Computed values

[DFT-r2SCAN] TiNi6Ge6 (P6/mmm), (10-11) surface, 11.3 Å film: density of states within about 0.2 eV of the Fermi level = 0.695 states/eV per atom, spin polarisation near the Fermi level = -5.71 %, largest spin moment on one atom = 0.210 μB
[DFT (LDA)] BaAuIn2Ge (I4mm), (100) surface, 4.7 Å film: density of states within about 0.2 eV of the Fermi level = 0.512 states/eV per atom